- orthorhombic intermetallic Ti3PdAl2 [Cmmm, #65]: PBEsol softest optical mode frequency at q = 0 (negative if unstable) 129.7 1/cm
- orthorhombic intermetallic VMo3 [Immm, #71]: PBEsol softest optical mode frequency at q = 0 (negative if unstable) 188.0 1/cm
- orthorhombic scandium palladium phosphide (ScPdP) [Pnma, #62]: MACE-MPA-0 (machine-learned potential) softest optical mode frequency at q = 0 (negative if unstable) 80.54 1/cm
- tetragonal intermetallic TiNi3 [I4/mmm, #139]: MACE-MPA-0 (machine-learned potential) softest optical mode frequency at q = 0 (negative if unstable) 155.6 1/cm
- trigonal intermetallic Ag5Cu4 [P-3m1, #164]: EAM (force field) softest optical mode frequency at q = 0 (negative if unstable) 28.86 1/cm
- tetragonal intermetallic Pt2Pd3Cu [P4/mmm, #123]: EAM (force field) softest optical mode frequency at q = 0 (negative if unstable) 59.83 1/cm
- Zr2PtPdGa2 [P-6m2]: MACE-MPA-0 (machine-learned potential) softest optical mode frequency at q = 0 (negative if unstable) -31.98 1/cm
- tetragonal strontium gold copper germanide (SrAuCuGe2) [I-4m2, #119]: PET-OMat-S (machine-learned potential) softest optical mode frequency at q = 0 (negative if unstable) 23.49 1/cm
- hexagonal intermetallic Mg3Rh2NiIn3 [P-62m, #189]: SevenNet-l3i5 (machine-learned potential) softest optical mode frequency at q = 0 (negative if unstable) 68.86 1/cm
- hexagonal intermetallic Ni2Cu3Al3 [P-62m, #189]: MACE-MPA-0 (machine-learned potential) softest optical mode frequency at q = 0 (negative if unstable) 69.69 1/cm
- trigonal lead aluminum zirconium oxide (PbAl2ZrO6) [P-3m1, #164]: MACE-MPA-0 (machine-learned potential) softest optical mode frequency at q = 0 (negative if unstable) 55.95 1/cm
- cubic intermetallic MgHfPtPd [F-43m, #216]: PBEsol softest optical mode frequency at q = 0 (negative if unstable) 92.49 1/cm
- tetragonal intermetallic Ba4Mg5La [P4/mmm, #123]: SevenNet-0 (machine-learned potential) softest optical mode frequency at q = 0 (negative if unstable) 28.32 1/cm
- orthorhombic intermetallic Ti5In6 [Immm, #71]: PET-OMat-S (machine-learned potential) softest optical mode frequency at q = 0 (negative if unstable) 56.55 1/cm
- rhombohedral ordered In0.2Ga0.8P [R3m, #160]: PBEsol softest optical mode frequency at q = 0 (negative if unstable) 45.72 1/cm
- trigonal Al2B2P3As [P3m1, #156]: PBEsol softest optical mode frequency at q = 0 (negative if unstable) 57.39 1/cm
- cubic NH4At [P-43m, #215]: PBEsol softest optical mode frequency at q = 0 (negative if unstable) 132.8 1/cm
- hexagonal yttrium ruthenium antimonide (Y6RuSb2) [P-62m, #189]: PET-MAD-S 1.6 (machine-learned potential) softest optical mode frequency at q = 0 (negative if unstable) 63.04 1/cm
- rhombohedral manganese carbide (Mn3C2) [R-3c, #167]: PET-OMat-S (machine-learned potential) softest optical mode frequency at q = 0 (negative if unstable) 147.8 1/cm
- tetragonal LaIrSbO [P4/nmm, #129]: PBEsol softest optical mode frequency at q = 0 (negative if unstable) 63.28 1/cm
- Rh7In3 [C2/m]: PBEsol softest optical mode frequency at q = 0 (negative if unstable) 71.13 1/cm
- CaNiSi2 [Cmcm]: PBEsol softest optical mode frequency at q = 0 (negative if unstable) 122.3 1/cm
- cubic magnesium ruthenium iridium germanide (MgRuIrGe) [F-43m, #216]: SevenNet-l3i5 (machine-learned potential) softest optical mode frequency at q = 0 (negative if unstable) 136.6 1/cm
- monoclinic intermetallic Mg4CuIn [C2/c, #15]: MACE-MPA-0 (machine-learned potential) softest optical mode frequency at q = 0 (negative if unstable) 42.93 1/cm